Task: estimate the result of a mean-field microkinetic model on rev-vdW-DF2 (worse than guessing on published processes) for thermal ALD of NiSi on Ni/Si-terminated NiSi(111) from Ni(Me-amd)2, then SiH2I2 (doses: 10 Pa for 2 s then 100 Pa for 10 s, with 5 s purges, Me-amd: N,N'-dimethylacetamidinate) (remark: this model missed its lab check; growth from the precursor alone may be false; the precursor already loosens a ligand as it lands; the model has no sink for the precursor's carbon, so any that stays limits growth; no growth of NiSi, with solid C favoured; that may be false, as this functional puts deposition too far uphill; a gap in growth may be false, as a full layer can jam in the model).
Answer: net Ni growth per cycle at 100 °C 0.00 atoms/nm² and net Si growth per cycle at 100 °C 0.00 atoms/nm²

Q: What does a mean-field microkinetic model on RPBE//rev-vdW-DF2 (worse than guessing on published processes) give for Ni(acac)2/O2 thermal ALD of Ni on the Ni(111) substrate with an extra CH3OH step ending each cycle (doses: 10 Pa for 2 s then 100 Pa for 10 s then 100 Pa for 10 s, with 5 s purges, acac: acetylacetonate) (remark: this model missed its lab check; the model has no sink for the precursor's carbon, so any that stays limits growth; saturation is unsure, as dense layers rebuild the surface; no growth of Ni; that may be false, as this functional puts deposition too far uphill)?
A: The net Ni growth per cycle at 300 °C is 0.00 atoms/nm² and the net Ni growth per cycle at 400 °C is 0.00 atoms/nm².